Computed values

La7Ir3 (space group P6_3mc), H_i^0, 40-atom cell, La-rich / PET-OMAD-S (machine-learned potential) / energy of formation -1.14 eV
Mo5Se8Te2 (space group Cm) / r²SCAN+D3(BJ) / enthalpy of formation -0.65 eV per atom
B20 PtAl (space group P213), Fe substituting for Pt, 1 in 16 / r2SCAN (remark: doubtful: it includes the strain energy of another functional's geometry) / substitutional energy 2.19 eV
Ca3InN3 (space group Cmcm) / B1WC / calculated largest Eg near the Fermi energy 1.022 eV / calculated E_gap (HOMO-LUMO) 1.022 eV
RhAgTe4 (space group P2/m), (100) surface, 10.2 Å film / r2SCAN / vacuum work function 5.28 eV
TaMnCoAl (space group F-43m) / PBEsol / polycrystalline longitudinal sound velocity 6.188 km s⁻¹ / speed of sound (shear waves, polycrystal) 3.529 km s⁻¹ / Debye temperature from elastic constants 500.7 K
NbMoNi2Al4 (space group P-4m2), Ni_Al^0 (next to 4 Al, 4 Nb and 4 Ni), 32-atom cell / r2SCAN / DOS near EF (about ±0.4 eV) 0.764 states/eV per atom
SrCo2Ga2 (space group P4/nmm) / MACE-MPA-0 (machine-learned potential) / Hill shear modulus 27.79 GPa / E_Hill 73.52 GPa / elastic stiffness constant C11 118.6 GPa / elastic stiffness constant C12 36.81 GPa / elastic stiffness constant C13 57.35 GPa / elastic stiffness constant C33 83.75 GPa
TiMoCu (space group P4/nmm) / r2SCAN / length of lattice vector a 3.136 Å / lattice constant c 8.834 Å / D_calc 7.928 g/cm³ / mean nearest-neighbour distance 2.624 Å / smallest interatomic separation 2.552 Å
IrIn2O6(001) surface (space group Pnnm), 8.7 Å film / r²SCAN+D3(BJ) / γ_surf 1.66 J m⁻²
ZnAl3(010) surface (space group C2/m), 8.4 Å film / vdW-DF3-opt1 / vacuum work function 4.03 eV
Ti2C (space group I4_1/amd), Ge_C, 1 in 8 / MACE-MPA-0 (machine-learned potential) / substitutional energy 3.07 eV
Pb5CdS6 (space group P-3m1), Ga substituting for Cd, 1 in 4 / DD-PBE0 (remark: doubtful) / net magnetic moment of the simulation cell (spin only) 0.500 Bohr magnetons / highest spin magnetic moment among all atomic sites 0.134 Bohr magnetons
Cu2ZnSiO4(010) surface (space group C2/m), 7.0 Å film / HSE12 / calculated min. direct gap 2.799 eV
Zr3Pt (space group Pm-3n) / HSE06 (remark: doubtful: it includes the strain energy of another functional's geometry) / enthalpy of formation -0.63 eV per atom
Ca2InBi5 (space group I4/mmm), In_i^0, 32-atom cell / r2SCAN / largest displacement of a host atom 1.308 Å
In5PAs4 (space group Imm2), (100) surface, 8.6 Å film / WC / conduction band minimum below the vacuum level 3.92 eV
MgO (space group Fm-3m) / PBEsol / calculated largest Eg near the Fermi energy 4.620 eV / calculated E_gap (HOMO-LUMO) 4.620 eV; vs experiment: band gap 7.7 eV (approximate)
In2GaBP4 (space group Pm) / r2SCAN / length of lattice vector a 6.680 Å / length of lattice vector b 3.861 Å / lattice constant c 6.781 Å
SrZn2AlSi (space group I4mm), neutral Sr vacancy, 25-atom cell / HSE06 / DOS near EF (about ±0.4 eV) 0.240 states/eV per atom
Ni2PtF8(001) surface (space group C2/m), 12.5 Å film / LDA+U (remark: not the ground state) / conduction band minimum below the vacuum level 5.70 eV
BiSb3Se4Te2 (space group Cm), 2D slab, 1 layer / r²SCAN+D3(BJ)-ATM / ionization potential (IP) 5.73 eV
CaPtP (space group P-6m2) / r2SCAN / length of lattice vector a 4.035 Å / lattice constant c 4.244 Å
FeCoNi2(10-10) surface (space group P-3m1), 4.3 Å film / HISS / DOS near EF (about ±0.2 eV) 0.239 states/eV per atom / spin polarization ratio near the Fermi energy -4.26 % / highest spin magnetic moment among all atomic sites 3.256 Bohr magnetons